PBEsol gives MgZn4Te4Se (I-4) an atomic volume of 27.7 Å³ per atom.
AM05 gives In2Co6CN (Fm-3m) an atomic volume of 10.8 Å³ per atom.
PBEsol gives Al2W2S5O3 (Imm2) an atomic volume of 14.9 Å³ per atom.
r2SCAN+rVV10 predicts that ordered Rb0.2K0.8F (C2/m) has an atomic volume of 19.1 Å³ per atom.
rVV10 predicts that Al2Zn2Se5 (P-3m1) has an atomic volume of 23.3 Å³ per atom.
GAM gives Sc2O2Se (P-3m1) an atomic volume of 14.9 Å³ per atom.
LDA+U gives LiFeF6 (R-3) (remark: doubtful: it relaxed to a cell whose proportions differ from the given one's by over 8%) an atomic volume of 9.7 Å³ per atom.
BEEF-vdW gives CsAlSe3 (Cc) (+1.6% biaxial strain in the (001) plane) an atomic volume of 37.0 Å³ per atom.